Computed values

| Crystal | Space group | Functional | Softest optical mode frequency at q = 0 (negative if unstable) [cm⁻¹] |
|---|---|---|---|
| trigonal Ir$_{2}$Rh$_{7}$ | P$\bar{3}$1m | PBEsol | 112.7 |
| SrIrGaO6 | P312 | SevenNet-0 (machine-learned potential) | 86.43 |
| orthorhombic S$_{2}$SnSr | Pmn2$_{1}$ | PBEsol | 41.70 |
| Li2RaSnSe4 | I-42m | PET-MAD-S 1.6 (machine-learned potential) | 52.86 |
| monoclinic La$_{3}$Ni$_{4}$Si$_{2}$ | C2/m | PBEsol | 52.14 |
| hexagonal In$_{2}$MgP$_{2}$ | P6$_{3}$/mmc | MACE-MPA-0 (machine-learned potential) | 36.25 |
| tetragonal Au$_{8}$Ni | I4/mmm | PBEsol | 62.70 |
| tetragonal Se$_{2}$TeZn$_{3}$ | I$\bar{4}$m2 | PBEsol | 54.60 |
| tetragonal Cr$_{3}$V$_{5}$ | P4/mmm | SevenNet-l3i5 (machine-learned potential) | 83.72 |
| monoclinic InSSb | C2/m | LDA | 48.44 |
| tetragonal IrMgZn$_{2}$ | I4/mmm | PBEsol | 128.0 |
| tetragonal BeSb$_{2}$Si | I$\bar{4}$2d | SevenNet-l3i5+D3(BJ) (machine-learned potential) | 84.83 |
| orthorhombic GaScY | Pnma | PET-MAD-S 1.6 (machine-learned potential) | 98.88 |
| ZrCoBC | P4/nmm | PBEsol | 120.8 |
| trigonal As$_{2}$CsKZn$_{2}$ | P$\bar{3}$m1 | PET-MAD-S 1.6 (machine-learned potential) | 47.28 |
| tetragonal CoGe$_{2}$IrLa | I$\bar{4}$m2 | PET-OMat-S (machine-learned potential) | 105.3 |